Calculated properties

compound & case & theory & Al–F distance (bond formed in the reaction) [Å] & Mayer bond order for the aluminum–fluorine bond established in the course of the reaction \\
\hline
the product complex of the gas-phase ligand exchange SiF4 + Al(N(CH3)2)3 → SiF3N(CH3)2 + Al(N(CH3)2)2F & singlet & ωB97X-D3(BJ) & 1.67 & 1.09 \\